Calculated properties

Formula	System	Theory	Remark	Result
amorphous Al2O3 with 7.2 OH per nm²	reaction [C6H6N]* + MoCl5 → Cl* + [C6H6N]MoCl4 at a full inhibitor layer of aniline (bound by aniline + OH* → C6H6N* + H2O; 4.5 per nm²), less one molecule per cell,, 1.11 nm² cell	optB88-vdW//r2SCAN+rVV10	not checked against measurements; from a constrained structure, not a true saddle; one patch of a glass that a learned potential made; the slab has a lower form	transition-state energy relative to the separated reactants -0.42 eV; barrier height measured from the adsorbed state 0.44 eV
β-Si₃N₄(0001) surface with OH and NH densities of 6.0 and 6.0 nm⁻², respectively	reaction O-H* + MoO2Cl2 → O-MoO2Cl* + HCl at a full inhibitor layer of (dimethylamino)trimethylsilane (bound by SiMe3(NMe2) + H* → SiC3H9* + C2H7N; 2.0 per nm²), less one molecule per cell,, 1.50 nm² supercell	HSE06-D3(BJ)//r2SCAN+rVV10	not checked against measurements; the slab has a lower form	transition-state energy relative to the separated reactants -0.10 eV; barrier height measured from the adsorbed state 0.77 eV; reaction energy from the separated reactants to the adsorbed products -0.48 eV; overall energy change of reaction from isolated reactants to isolated products -0.22 eV
methyl-terminated amorphous SiO₂ with residual OH (2.8 Si-CH₃ and 1.4 OH per nm²), a model of SiOCH	reaction O-[C4H12NSi]* + Ru(acac)3 → O-Ru(acac)2* + [C4H12NSi]acac (Ru(acac)3 = tris(acetylacetonato)ruthenium) at a full inhibitor layer of bis(dimethylamino)dimethylsilane (bound by SiMe2(NMe2)2 + H* → SiC4H12N* + C2H7N; 0.7 per nm²), 1.45 nm² supercell	rev-vdW-DF2//r2SCAN+rVV10	not checked against measurements; a higher saddle may lie on the way; one patch of a glass that a learned potential made; the slab may have a lower form	transition-state energy relative to the separated reactants 2.72 eV
clean (0001) surface of ruthenium	reaction [C6H17N2Si]* + Hf(OtBu)4 → OtBu* + [C6H17N2Si]Hf(OtBu)3* (Hf(OtBu)4 = tetrakis(tert-butoxo)hafnium) at a full inhibitor layer of bis(dimethylamino)dimethylsilane (bound by SiMe2(NMe2)2 → SiC6H17N2* + ½ H2; 1.9 per nm²), less one molecule per cell,, 1.57 nm² supercell	optB88-vdW//r2SCAN+rVV10	not checked against measurements; from a constrained structure, not a true saddle	transition-state energy relative to the separated reactants 1.53 eV; barrier height measured from the adsorbed state 3.23 eV
amorphous HfO2 with 6.7 OH per nm²	reaction O-H* + Hf(NMe2)4 → O-Hf(NMe2)3* + HNMe2 (Hf(NMe2)4 = tetrakis(dimethylamido)hafnium) at a full inhibitor layer of benzenethiol (bound by PhSH + OH* → C6H5S* + H2O; 4.2 per nm²), 1.19 nm² cell	r2SCAN+rVV10	not checked against measurements; from a constrained structure, not a true saddle; one patch of a glass that a learned potential made	transition-state energy relative to the separated reactants 2.27 eV; barrier height measured from the adsorbed state 3.02 eV; shift of the transition-state energy by the inhibitor, inhibited less uninhibited surface, each at its best site 4.33 eV
clean (110) surface of tungsten	reaction Mo(CO)6 → Mo(CO)6* (between the inhibitors) at a full inhibitor layer of ethanol (bound by EtOH → C2H5O* + ½ H2; 6.7 per nm²), 1.48 nm² supercell	r2SCAN+rVV10	not checked against measurements; the inhibitors move aside, over an unknown barrier; the top may be a constrained point on the way into the layer	transition-state energy relative to the separated reactants 2.13 eV; barrier height measured from the adsorbed state 2.55 eV
bare Cu(111)	reaction Hf(NMe2)4 → Hf(NMe2)3* + NMe2* (Hf(NMe2)4 = tetrakis(dimethylamido)hafnium) at a full inhibitor layer of hexanethiol (bound by HexSH → C6H13S* + ½ H2; 6.1 per nm²), 1.48 nm² cell	r2SCAN+rVV10	not checked against measurements; a surface atom is drawn up, over an unknown barrier; from a constrained structure, not a true saddle; its electronic state is in doubt	transition-state energy relative to the separated reactants 3.55 eV; barrier height measured from the adsorbed state 4.03 eV
clean (110) surface of molybdenum	reaction Mo(MeCp)(CO)2(NO) → O* + C8H7MoNO2* (Mo(MeCp)(CO)2(NO) = dicarbonyl(methylcyclopentadienyl)(nitrosyl)molybdenum) at a full inhibitor layer of (dimethylamino)trimethylsilane (bound by SiMe3(NMe2) → SiC5H14N* + ½ H2; 2.0 per nm²), less one molecule per cell,, 1.54 nm² supercell	optB88-vdW//r2SCAN+rVV10	not checked against measurements; an unconfirmed saddle	transition-state energy relative to the separated reactants -6.16 eV; barrier height measured from the adsorbed state 0.03 eV; shift of the transition-state energy by the inhibitor, inhibited less uninhibited surface, each at its best site -0.18 eV
TiN (100), bare	reaction MoOCl4 → MoOCl3* + Cl* at a full inhibitor layer of butylphosphonic acid (bound by BuPO3H2 → PC4H10O3* + ½ H2; 5.6 per nm²), less one molecule per cell,, 1.78 nm² supercell	rev-vdW-DF2//r2SCAN+rVV10	not checked against measurements; from a constrained structure, not a true saddle; its electronic state is in doubt	transition-state energy relative to the separated reactants -0.64 eV; shift of the transition-state energy by the inhibitor, inhibited less uninhibited surface, each at its best site 3.82 eV